Computed values

We ran PBE on LaAgSTe (P2₁/c) and found that its heat of formation is -1.27 eV/atom.

We ran PBE on ScGe₂NbO₆ (Amm2) (-2% isotropic strain within the (001) plane) and found that its ΔE vs. the undeformed cell is 6.576 meV per atom and its mean biaxial stress (tension positive) is -3.619 GPa.

We ran PET-OMat-S+D3(BJ) (machine-learned potential) on SnMgO₂ (P4/nmm) and found that its mean atomic volume is 14.5 Å^3/atom.

As measured, TlGaSe2 (monoclinic, C2/c) has a band gap of 1.95 eV (indirect). When TlGaSe₂ (P6̄m2) is calculated with PBE+D3(BJ), the computed electronic band gap is 0.00 eV.